Calculated properties

crystal  space group  system  method  remark  result
Sn16Zn16As24N8Cl  P2  treated as non-magnetic  r²SCAN  -  calculated band gap 0.00 eV
chalcopyrite GaCuTe2  -  (110)-oriented surface  r2SCAN+rVV10  -  E_vac − E_VBM 4.89 eV
FeTc2Ge5  P-4n2  -  r²SCAN  -  highest magnetic moment on any atom 1.48 Bohr magnetons; volume magnetization μ0M 0.00 T
VMgLiO4  Cmcm  -  r²SCAN  -  formation enthalpy -2.73 eV/atom
Ti3Zr2Pb5O15  Pmm2  -  r²SCAN  with spin-orbit coupling  ΔE vs. competing phases 34 meV atom⁻¹
PbCuAs  P4/nmm  -  r²SCAN  -  crystallographic density Dx 8.97 g/cm3; ΔE vs. competing phases 90 meV atom⁻¹; cohesive energy per atom 3.17 eV/atom; density of states at the Fermi level 0.25 per eV per atom
PbPt5Si  P4/mmm  neutral platinum vacancy defect, μ_Pt at the Pt-rich limit  PBEsol  -  formation enthalpy 0.12 eV
Al11BiSr8O24Se2  P-4  (111)-oriented surface  r²SCAN  may be polar  surface formation energy 1.12 J m⁻²
K2C2  I41/acd  -  r2SCAN+rVV10  -  formation enthalpy 0.14 eV/atom
Ga5Zn3Ba2  P-4m2  -  r2SCAN+rVV10  -  formation enthalpy -0.41 eV/atom
Pb3Gd5  P63/mcm  -  r2SCAN+rVV10  -  crystal elongation from the Wulff construction 1; ECS flatness 1.16; Wulff area ratio A_{hkl}/A_total for the dominant form 39 %; average surface energy γ_avg of the Wulff particle 1.154 J m⁻²; formation energy of a 5 nm nanoparticle -0.446 eV/atom; Wulff crystal sphericity 0.97
HgXe7I8F56  C2/m  (20-1)-oriented surface  r2SCAN+rVV10  -  surface formation energy 0.20 J m⁻²